Formula; Space group; Case; Functional; Nearest-neighbour distance dNN of Nb (neighbour: As), charge -1 [Å]; Niobium displacement from the lattice site in the -1 charge state [Å]
ordered In0.25Al0.75As; #215; niobium substituting for indium, atomically ordered alloy; DFT-HSE06; 2.57; 0.08